Task: estimate the r2SCAN+D3(BJ) result for OsP₆O₁₂ (R-3).
Answer: density ρ 3.513 g cm⁻³, mean nearest-neighbour (NN) spacing 1.629 angstrom, a 10.14 angstrom, c 9.040 angstrom and mean P-site bond distance (CN = 7) 2.433 angstrom

Task: estimate the r2SCAN result for Ge₂Pb₉C₅ (R3m).
Answer: density ρ 9.594 g cm⁻³, mean nearest-neighbour (NN) spacing 2.381 angstrom, a 3.336 angstrom, c 111.5 angstrom and mean radius of the first coordination shell around the lead site 2.779 angstrom

Task: estimate the PBEsol result for Cr₂Fe₅Pd₃ (P2/m) (remark: doubtful).
Answer: density ρ 9.517 g cm⁻³, mean nearest-neighbour (NN) spacing 2.486 angstrom, a 4.477 angstrom, b-axis length 2.603 angstrom, c 10.60 angstrom and ∠(a, c) of the conventional cell 96.85 deg

Task: estimate the HSE06 result for MgAgAs-type TiPtGe (uniaxial strain ∥ [110]: -0.75%).
Answer: density ρ 10.08 g cm⁻³, mean nearest-neighbour (NN) spacing 2.562 angstrom, shortest bond length from Pt to its first coordination sphere 2.561 angstrom, d_max from Pt to its first coordination shell 2.569 angstrom and average Poisson strain 0.236 %

Q: What does r2SCAN+D3(BJ) give for ZnSe (Fm-3m)?
A: The density ρ is 6.505 g cm⁻³, the mean nearest-neighbour (NN) spacing is 2.641 angstrom, the a is 5.282 angstrom and the shortest Zn nearest-neighbor distance is 2.641 angstrom.
Measurements on ZnSe (F-43m) find a density of 5.27 g/cm³ (Irtran 4).

Q: What does r2SCAN+D3(BJ) give for HfTiS₃Se (Pm)?
A: The density ρ is 5.202 g cm⁻³, the mean nearest-neighbour (NN) spacing is 2.474 angstrom, the a is 5.878 angstrom, the b-axis length is 3.550 angstrom, the c is 6.144 angstrom and the ∠(a, c) of the conventional cell is 90.02 deg.

Task: estimate the r2SCAN result for ZnSnSe (P3m1).
Answer: density ρ 6.480 g cm⁻³, mean nearest-neighbour (NN) spacing 2.699 angstrom, a 3.857 angstrom, c 5.233 angstrom and mean Sn-site bond distance (CN = 6) 2.957 angstrom

Q: What does PBEsol give for Sc₂MnNi₃ (Cmmm)?
A: The density ρ is 6.351 g cm⁻³, the mean nearest-neighbour (NN) spacing is 2.559 angstrom, the a is 4.150 angstrom, the b-axis length is 12.67 angstrom, the c is 3.191 angstrom and the mean radius of the first coordination shell around the nickel site is 2.783 angstrom.

Task: estimate the r2SCAN result for Mn₅Al₃ (I4/mcm).
Answer: density ρ 4.981 g cm⁻³, mean nearest-neighbour (NN) spacing 2.532 angstrom, a 6.846 angstrom, c 10.12 angstrom and mean radius of the first coordination shell around the aluminum site 2.689 angstrom

Task: estimate the r2SCAN result for Y₈C₂BiP₃ (Amm2).
Answer: density ρ 5.256 g cm⁻³, mean nearest-neighbour (NN) spacing 2.547 angstrom, a 6.640 angstrom, b-axis length 6.631 angstrom, c 14.89 angstrom and mean P-site bond distance (CN = 9) 3.175 angstrom

Task: estimate the PBEsol result for CsKLiSb (P21/m).
Answer: density ρ 3.321 g cm⁻³, mean nearest-neighbour (NN) spacing 3.165 angstrom, a 6.503 angstrom, b-axis length 6.304 angstrom, c 7.580 angstrom and ∠(a, c) of the conventional cell 104.6 deg

Task: estimate the r2SCAN result for Sc₄RhCo₂Hg (R-3m).
Answer: density ρ 7.087 g cm⁻³, mean nearest-neighbour (NN) spacing 2.733 angstrom, a 4.635 angstrom, c 22.72 angstrom and mean Hg-site bond distance (CN = 8) 2.908 angstrom